Calculated properties

Formula & Theory & As-L bond length in the reactant (L = leaving ligand, bound through F) [Å] & Total WMBO to the leaving ligand & Relaxed force constant of the bond that breaks [N/m] & Atoms-in-molecules (AIM) charge on the leaving ligand in the reactant [e] & non-ZPE-corrected dissociation energy to fragments in their unrelaxed geometries [kJ mol⁻¹] \\
\hline
gas-phase reaction AsF3 → AsF2 + F & PBE0-D3(BJ) & 1.715 & 0.73 & 446 & -0.69 & 477 \\